{"compound": "GaN (wurtzite), Zn content 16.7% and Si content 16.7% of cation sites", "system": "(0001) epitaxial film, 0% biaxial strain, alloy modeled by one Ga32Zn8Si8N48 SQS", "method": "r²SCAN+rVV10", "remark": "not checked against measurements", "square of the thickness-mode electromechanical coupling factor kt [%]": 1.4}
{"compound": "clean TiN(100) surface", "system": "MoOCl4 adsorbed on a full inhibitor layer of bis(dimethylamino)dimethylsilane (bound by SiMe2(NMe2)2 → SiC4H12N* + C2H6N*; 1.1 per nm²), less one molecule per cell,, 1.78 nm² surface unit cell", "method": "r²SCAN+rVV10", "remark": "not checked against measurements; its electronic state is in doubt", "adsorption energy of the intact molecule, negative when bound [eV]": -6.59}
{"compound": "ferroelectric lithium niobate", "space_group": "R3c", "system": "Ga_{Nb}", "method": "r2SCAN", "no. of unpaired e⁻ (charge +4)": 0.0, "no. of unpaired e⁻ (charge +3)": 1, "no. of unpaired e⁻ (charge +2)": 0.0, "no. of unpaired e⁻ (charge -2)": 0.0, "m_loc(Ga), q = +3, PAW-sphere projection [μ_B]": 0.00}
{"compound": "Ti2AlC", "space_group": "P63/mmc", "system": "one O atom captured by the Al monovacancy, O coordinated by 3 Ti", "method": "r2SCAN", "q_Bader(O) [e]": -1.25, "O Bader volume [Å³]": 13.7}
{"compound": "methylated amorphous SiO2 (a model of SiOCH), with 2.8 Si-CH3 and 1.4 OH per nm²", "system": "reaction O-H* + benzaldehyde → O-(benzaldehyde·H)*, 1.45 nm² cell, gas at 10 Pa", "method": "transition-state theory on HSE06-D3(BJ)//r²SCAN+rVV10", "remark": "r2SCAN+rVV10 missed its lab check on sticking probabilities; a lower, reacted state exists; one patch of a glass that a learned potential made; the product can fall back, so it assumes a further step that takes 1 s; the slab may have a lower form", "lg(r_net / s⁻¹) per site, competing pathways excluded, T = 150 °C": -11.2, "lg(r_net / s⁻¹) per site, competing pathways excluded, T = 250 °C": -9.4, "lg(r_net / s⁻¹) per site, competing pathways excluded, T = 350 °C": -9.6, "lg(r_net / s⁻¹) per site, competing pathways excluded, T = 450 °C": -10.2}
{"compound": "amorphous TiO2 surface bearing 4.1 OH groups per nm²", "system": "reaction MoCl5 → MoCl4* + Cl* at a full inhibitor layer of ethanol (bound by EtOH + OH* → C2H5O* + H2O; 4.1 per nm²), less one molecule per cell,, 1.46 nm² surface unit cell", "method": "optB88-vdW//r²SCAN+rVV10", "remark": "not checked against measurements; one patch of a glass that a learned potential made", "reaction energy from the separated reactants to the adsorbed products [eV]": -2.07}
{"compound": "diamond-cubic germanium", "space_group": "Fd-3m", "system": "migration of the Te_{Ge}–V_{Ge} pair, path: the lowest for long-range travel, charge -2", "method": "HSE06", "remark": "the same calculation in r2SCAN missed its lab check", "migration volume (positive if pressure raises the barrier) [Å³]": -0.5, "dE_m/dε for in-plane biaxial strain, (001) plane (ε > 0 in tension, min. over orientations) [meV/%]": -3, "highest slope of migration energy vs. tensile biaxial strain in the (001) plane among hop orientations [meV/%]": 13, "minimum strain derivative of the migration barrier over orientations, uniaxial stress along [110] (tensile strain positive) [meV/%]": -27, "maximum strain derivative of the migration barrier over orientations, uniaxial stress along [110] (tensile strain positive) [meV/%]": 26}
{"compound": "gas-phase reaction SiH2Me2 → SiHMe2 + H", "method": "r²SCAN-D4//PBE0-D3(BJ)", "enthalpy of bond dissociation at 298 K [kJ mol⁻¹]": 372.7}
{"compound": "substitutional Mo on one Sc site 2.6 Å below the Sc-terminated ScSi(010) surface", "system": "axes c < a < b", "method": "BEEF-vdW on rescaled rev-vdW-DF2 geometries", "remark": "the same calculation in rev-vdW-DF2 missed its lab check on pure metals; run without spin, though it may be magnetic", "substitution energy E_sub (Mo on the Sc site, elemental solid reference states) [eV]": 1.52}
{"compound": "RP-phase Ba3Zr2O7", "system": "stress-free, space group Cmcm", "method": "LDA", "remark": "this method missed its lab check; functionals give different space groups", "computed band-gap energy [eV]": 3.18}
{"compound": "TiNi2Cu", "space_group": "Pmmn", "system": "with the a axis shorter than b", "method": "RPBE + Boltzmann transport", "remark": "the same calculation in r2SCAN missed its lab check", "electrical resistivity due to phonon scattering at 373 K, current along a [uOhm cm]": 14.9, "phonon-limited electrical resistivity along b at 373 K [uOhm cm]": 17.5, "c-axis phonon-limited resistivity at 373 K [uOhm cm]": 38.4, "directionally averaged electron-phonon resistivity at 373 K [uOhm cm]": 20.0}
{"compound": "the gas-phase reaction AlMe2(NHiPr) → AlMe2 + NHiPr", "method": "a collision-limit estimate on CCSD(T)//PBE0-D3(BJ)", "remark": "not checked against measurements", "maximum possible log10 k∞ at 200 °C, k∞ in s⁻¹": -28.2, "maximum possible log10 k∞ at 300 °C, k∞ in s⁻¹": -19.8, "maximum possible log10 k∞ at 400 °C, k∞ in s⁻¹": -13.9}
{"compound": "amorphous phase of In-Ga-Zn-O with 3:2:1 cation stoichiometry", "system": "In atom (with a share of the trapped electrons; neighbours O at 2.05, 2.10 and 2.24 Å; nearest metal Ga at 2.62 Å; 2.09 Å from the defect) at an O vacancy holding one H (charge -1; as H on metal; the missing O was bonded to 2 In, 1 Ga and 1 Zn; nearest metals Ga at 2.1 Å, In at 2.1 Å, Zn at 2.4 Å, In at 2.5 Å and In at 3.6 Å)", "method": "r2SCAN", "remark": "not checked against measurements; a learned potential made the glass; metals trap two of the electrons, and in HSE06 such forms are almost never as stable as charge +1; includes a lasting rearrangement of the glass; without the cell's charged background, about 0.2 eV higher per unit of positive charge; with the core hole its sign may differ", "initial-state In 1s binding energy relative to the average for indium in the defect-free film [eV]": 0.35, "change in the atom's initial-state In 1s binding energy on introducing the defect [eV]": 0.24}
{"compound": "the gas-phase dissociative electron attachment e⁻ + InBr2I → InBr2⁻ + I", "method": "ωB97M-V//ωB97X-D3(BJ)", "remark": "not checked against measurements", "Eth (thermochemical, 0 K) [eV]": -0.78}
{"compound": "aqueous-phase [ZrF3(OH)2(H2O)]−", "system": "singlet with an octahedral ligand arrangement", "method": "ωB97M-V/SMD//B3LYP-D4 with no outer waters", "highest occupied MO energy [eV]": -10.667, "LUMO energy (may be a diffuse state) [eV]": 0.687, "continuum solvation free energy ΔG_solv [kJ mol⁻¹]": -315.8, "μ (center-of-mass origin) [D]": 7.85}
{"compound": "bixbyite indium oxide", "system": "V_{In}–Zn_{In} complex, in the lowest-energy configuration along its migration path", "method": "HSE06", "remark": "the pair may not be bound; a rival form or path lies close; not checked against measurements", "defect relaxation volume in charge state -4 at EF = E_VBM [Å³]": 9.4, "relaxation volume ΔV_rel of the -4 charge state, Fermi energy at the conduction band edge [Å³]": -14.4}
{"compound": "ZrO2 (polar orthorhombic, Pca2_1) co-doped with Al on 6.25% and Ga on 6.25% of cation sites, with charge-compensating vacancies on 3.12% of the O sublattice", "system": "fully relaxed, single Zr28Al2Ga2O62 SQS", "method": "HSE06 on r²SCAN+rVV10 geometries", "remark": "not checked against measurements; the polar phase is strongly distorted", "computed band-gap energy (counting any defect levels) [eV]": 5.44}
{"compound": "Br atom loss on electron ionization of gas-phase InOBr (giving the loosely bound complex InO⁺ and 2e⁻)", "method": "r²SCAN-D4//ωB97X-D3(BJ)", "remark": "not checked against measurements", "Eth (thermochemical, 0 K) [eV]": 12.01}
{"compound": "clean (110) facet of W", "system": "MoCl5 adsorbed on a full inhibitor layer of (dimethylamino)dimethyl(octyl)silane (bound by SiMe2(nOct)(NMe2) → SiC11H26N* + CH3*; 1.3 per nm²), less one molecule per cell,, 1.48 nm² surface unit cell", "method": "rev-vdW-DF2//r²SCAN+rVV10", "remark": "not checked against measurements; the inhibitors move aside, over an unknown barrier", "adsorption energy of the intact molecule, negative when bound [eV]": -6.33}
{"compound": "AlN(0001) (0.75 ML OH + 0.25 ML H2O, occupying all Al top sites)", "system": "etch step *Al + *OH + HF(g) → *Al-F + H2O(g) (HF turning OH into H2O), surface unit cell of 1.00 nm²", "method": "HSE06-D3(BJ)//r²SCAN+rVV10", "remark": "not checked against measurements; other bonds change too; the polar slab has an unscreened field; the surface is metastable, as it has a lower form", "reactant adsorption energy before reaction (negative means binding) [eV]": -0.82}
{"compound": "CH2NH2(a) → CH2NH(a) + H(a) on HfN(100)-Hf/N", "method": "harmonic transition-state theory on rev-vdW-DF2", "remark": "this method missed its lab check on barriers; the program warned about an electronic state; the barrier may be too low, as DFT didn't follow the whole path", "log10 of the rate constant of the forward reaction in s⁻¹ at 200 °C": 1.7, "log10 of the rate constant of the forward reaction in s⁻¹ at 300 °C": 3.6, "log10 of the rate constant of the forward reaction in s⁻¹ at 400 °C": 4.9, "log10(k_rev/s⁻¹) at 300 °C, per site at unit coverages": 0.9}
{"compound": "2H-molybdenum diselenide", "space_group": "P63/mmc", "system": "Al_{Mo}", "method": "r²SCAN+rVV10 with HSE06 band edges", "remark": "a charge may not be stable; this method missed its lab check", "(2−/3−) CTL above the VBM [eV]": 1.33, "(2−/3−) CTL below the CBM [eV]": 0.06}
{"compound": "surface-bound MoCl3 on (10-11)-oriented hexagonal MoSi2 with silicon termination", "method": "detailed balance with unit sticking on rev-vdW-DF2", "remark": "this method missed its lab check on binding energies; the surface itself rearranges; some starts fell apart, so it may be short-lived", "log₁₀ of the desorption rate coefficient in s⁻¹ at 200 °C": -21.2, "log₁₀ of the desorption rate coefficient in s⁻¹ at 300 °C": -14.3, "log₁₀ of the desorption rate coefficient in s⁻¹ at 400 °C": -9.5}
{"compound": "gas-phase ligand exchange between NbBr5 and Al(C2H5)3 to form Nb(C2H5)Br4 and Al(C2H5)2Br", "method": "r²SCAN-D4//ωB97X-D3(BJ)", "remark": "not checked against measurements", "heat of reaction ΔH at 298 K [kJ mol⁻¹]": -61.3}